{"compound": "bare Pt(111)", "system": "reaction C6H15O3Si* → C6H14O3Si + H* at a full inhibitor layer of trimethoxy(propyl)silane (bound by Si(nPr)(OMe)3 → SiC6H15O3* + ½ H2; 1.8 per nm²), 1.67 nm² cell", "method": "RPBE//r²SCAN+rVV10", "remark": "r2SCAN+rVV10 missed its lab check on layers' densities and losses", "activation energy [eV]": 0.79, "reaction energy to the adsorbed products [eV]": 0.38, "overall reaction energy to the desorbed, non-interacting products [eV]": -0.61, "energy required to desorb the gaseous product [eV]": -0.99}
{"compound": "a-Al2O3 (7.2 OH nm⁻²) bearing Ru(chd)(CO)2* from Ru(chd)(CO)3 → Ru(chd)(CO)2* + CO", "system": "reaction Ru(chd)(CO)2* + H2 → Ru(chd)(CO)2(H2) (which leaves the surface), 1.11 nm² cell", "method": "optB88-vdW//r²SCAN+rVV10", "remark": "not checked against measurements; one patch of a glass that a learned potential made; the saddle may be that of another motion; the slab has a lower form", "activation barrier from the adsorbed state [eV]": 0.68, "ΔETS (vs. separated reactants) [eV]": 0.56}